Simulation summary

The reaction O-H* + Mo(cht)(CO)3 → O-Mo(CO)3(cht·H)* (Mo(cht)(CO)3 = tricarbonyl(cycloheptatriene)molybdenum) at a full inhibitor layer of acetic acid (bound by AcOH + OH* → C2H3O2* + H2O; 3.4 per nm²) on amorphous SiO2 with 4.1 OH per 100 Å² of surface (1.45 nm² surface unit cell, gas-phase pressure of 10 Pa) was studied in transition-state theory on ωB97M-V//r2SCAN+rVV10 (remark: not checked against measurements; one patch of a glass that a learned potential made; the product can fall back, so it assumes a further step that takes 1 s; the slab has a lower form; with estimated vibrations), where its log10 of the net rate per site in s⁻¹ at 150 °C, ignoring competing reactions equals -22.1, its log10 of the net rate per site in s⁻¹ at 250 °C, ignoring competing reactions equals -20.6 and its log10 of the net rate per site in s⁻¹ at 350 °C, ignoring competing reactions equals -19.5.
the reaction CHOH* → HCO* + H* on Ru/Si-terminated CsCl-type RuSi(110) was studied in RPBE//rev-vdW-DF2, where its Ea from the adsorbed reactant equals 0.62 eV.
gaseous MoCl2(PMe3)⁺ (quartet, cation of: dichloro(trimethylphosphine)molybdenum) was studied in ωB97X-D3(BJ), where its zero point energy (ZPE) equals 3.218 eV.
rutile TiO2 with 2 Y for Ti and 1 O vacancy in 8 formula units (lowest arrangement found, (101) film clamped to the lattice of RuO2, space group P1) was studied in DD-PBE0 on r2SCAN+rVV10 geometries (remark: not checked against measurements; the rutile cell is partly reconstructed), where its calculated E_gap equals 4.2 eV.